DFT results

[LAK ΔSCF on r2SCAN geometries] amorphous InGaZnO4 of low density (4.75 g/cm³), O atom (of a hydroxyl; neighbours Ga at 1.97 Å (which has 4 O), In at 2.24 Å (5 O), Zn at 2.31 Å (5 O); H at 0.966 Å; 0.97 Å from the defect) at interstitial H (charge +1; as a hydroxyl; nearest metals Ga at 2.4 Å, In at 2.6 Å, Zn at 2.8 Å, Ga at 3.2 Å and Zn at 3.3 Å) (remark: a learned potential made the glass; without the cell's charged background, about 0.2 eV higher per unit of positive charge): O 1s BE shift vs. mean O BE of the defect-free film = 2.04 eV
[PBEsol ΔSCF on r2SCAN geometries] beta-Ga2O3 [C2/m], vacancy of O, charge +2, on the Ga site with 4 O at 1.84 to 1.87 Å and the O site with 4 Ga at 1.87 to 2.08 Å, atom: O with 4 Ga at 1.89 to 2.06 Å, 2.1 Å from the defect (remark: such values missed their lab check): O 1s core-level shift relative to the same site in the perfect crystal = 1.11 eV, O 1s core-level binding energy shift relative to the average over O sites in the perfect crystal = 0.89 eV
[HSE06 ΔSCF on r2SCAN+rVV10 geometries] α-cristobalite SiO2(101) with 4.9 single silanols per nm², O atom (in C4H10AlO4; bonded to 2 O) of the adsorbed product of the step O-AlMe(OiPr)* + O3 → O-Al(OiPr)(CH2-OOOH)* (earlier: AlMe2(OiPr) monomer binds at O-H and loses Me as CH4), coverage 0.61 per nm² (remark: not checked against measurements; the product may have lower forms; less sure, as electrons probably drifted into a level that the hole pulls down): core-level O 1s binding-energy shift (relative to O bonded to 2 O in gaseous O3) = -6.09 eV
[r2SCAN ΔSCF] m-hafnia, substitutional La on the Hf site (La_Hf), charge -1, atom: O with 2 Hf at 1.97 to 2.07 Å and 1 La at 2.26 Å, 2.3 Å from the defect (remark: such values missed their lab check): O 1s core-level shift relative to the same site in the perfect crystal = -0.61 eV, O 1s core-level binding energy shift relative to the average over O sites in the perfect crystal = -0.86 eV, initial-state term of ΔE_B(O 1s) (defective minus perfect crystal, same site) = -0.60 eV, ΔE_B(O 1s) due to final-state effects (vs. the same site in the pristine host) = -0.01 eV